DFT results

With r²SCAN, we obtain for interstitial K in ZrO2 (Pca21) an insertion voltage for a single K atom of -4.32 V, a relaxation volume Ω<sub>rel</sub> of an interstitial potassium atom of 55.7 Å³ and a change in total magnetization of the cell upon insertion of one K atom of 1 μ_B.

With r2SCAN+rVV10, we obtain for half-Heusler ScPtSb a calculated density of 9.47 g/cm^3, a ΔE vs. competing phases of -250 meV per atom and an atomisation energy per atom of 5.67 eV atom⁻¹.

Calculations on the (001) facet of Sr<sub>4</sub>Al<sub>2</sub>O<sub>6</sub>(O<sub>2</sub>) (No. 14) with r²SCAN yield a VBM depth below vacuum of 3.87 eV.

Calculations on MgPt<sub>2</sub>Si<sub>2</sub> (No. 12) with r²SCAN yield a K<sub>0</sub> of 147 GPa.

With the study of a defect (r2SCAN, against HSE06's band edges), we obtain for an As dopant on a S site (AsS) in B3 magnesium sulfide a mid-gap defect formation energy in the most favourable chemical-potential limit of 1.67 eV.

With r2SCAN+rVV10, we obtain for a neutral Se vacancy in MgCd2Se3 (Imm2) a change in net magnetic moment per vacancy of 0.00 μ_B.

With r²SCAN, we obtain for the (11-24) surface of DyZnGa (P63/mmc) an E<sub>vac</sub> − E<sub>F</sub> of 3.74 eV.

Calculations on Sr<sub>2</sub>PdIn<sub>3</sub> (No. 8) with r²SCAN yield a magnetic moment of 0.00 μB per atom.

With r²SCAN, we obtain for Nd<sub>2</sub>Nb<sub>3</sub>Si<sub>4</sub>(001) (No. 62) an E<sub>vac</sub> − E<sub>F</sub> of 3.75 eV.

With r²SCAN, we obtain for Mn2Al13 (P-1) a charge-current spin polarization P<sub>j</sub> (majority spin positive) of 0.00 %, a smallest unscreened plasma frequency for any polarisation direction of 2.87 eV, a largest plasma energy ħω_p along any direction of 3.65 eV, an electron mean free path–resistivity product λρ_0 of 21.0 10⁻¹⁶ Ω m², a best-axis ρλ product of 17.1 10⁻¹⁶ Ω m² and a resistivity × electron MFP, worst axis of 26.0 10⁻¹⁶ Ω m².

With the study of doping limits (r2SCAN, against HSE06's band edges), we obtain for BaMgO2 (P3121) an n-type pinning energy below the CBM of -0.11 eV and a p-type pinning level E<sub>pin</sub> − E<sub>VBM</sub> of 0.42 eV.

With r²SCAN, we obtain for Tb(CN<sub>2</sub>)F(010) (No. 63) a surface energy γ of 0.63 J/m².

Calculations on Mg<sub>4</sub>HgS<sub>5</sub> (No. 160) with r²SCAN yield a conduction-band effective mass of 0.29 mₑ.

Calculations on LaHfSbO6 (P312) with r²SCAN yield a K<sub>0</sub> of 139 GPa.

Experimentally, TiGe (orthorhombic, Pmm2) has a density of 5.86 g/cm³. Calculations on TiGe (No. 198) with r2SCAN+rVV10 yield a calculated density of 6.20 g/cm^3, a ΔE vs. competing phases of 194 meV per atom, an atomisation energy per atom of 4.98 eV atom⁻¹ and a N(E<sub>F</sub>) of 0.91 per eV per atom.

Calculations on half-Heusler CuCdSb with r²SCAN yield a magnetic moment of 0.00 μB per atom.

With HSE, we obtain for AlSnO(BO<sub>3</sub>) (No. 62) a N<sub>v</sub>*K* (electrons, HSE06) of 6.4, an effective mass m* of electrons along the axis of smallest mass from the HSE06 hybrid functional of 0.81 mₑ, a largest principal electron effective mass (HSE06) of 2.76 mₑ, a minimum same-k energy spacing from the lowest conduction band to the next near the conduction band minimum in HSE06 of 0.00 eV, an assured electron Fermi-surface complexity factor N<sub>v</sub>*K* at the HSE06 level of 4.7 and an assured electron DOS mass m<sub>de</sub> calculated with the HSE06 hybrid functional of 3.99 mₑ.

With r²SCAN, we obtain for Ti<sub>4</sub>CuAg (No. 123) a calculated density of 6.22 g/cm^3, a ΔE vs. competing phases of 0 meV per atom, an atomisation energy per atom of 4.33 eV atom⁻¹ and a N(E<sub>F</sub>) of 0.57 per eV per atom.

With r²SCAN, we obtain for Nb<sub>2</sub>RuB<sub>2</sub>(212) (No. 128) an E<sub>vac</sub> − E<sub>F</sub> of 4.23 eV.

Calculations on Y<sub>8</sub>Sc<sub>7</sub>CrO<sub>24</sub> (No. 2) with r2SCAN0 (remark: the magnetic order is undecided) yield a magnetic moment of 0.07 μB per atom.

With r²SCAN, we obtain for Al16Ti7TcO40 (Fmm2) a calculated density of 3.82 g/cm^3, a ΔE vs. competing phases of 37 meV per atom and an atomisation energy per atom of 6.48 eV atom⁻¹.

Calculations on Pt8Ga7Sn8Sb (F-43m) with r²SCAN yield a modulus of elasticity in shear of 30 GPa and a modulus of elasticity of 82 GPa.

Calculations on HgSb2 (I4122) with r²SCAN yield a ΔH<sub>f</sub> of 0.05 eV atom⁻¹.

With r²SCAN, we obtain for Y<sub>9</sub>Ga<sub>5</sub>S<sub>21</sub> (No. 146) a theoretical band-gap energy of 2.06 eV.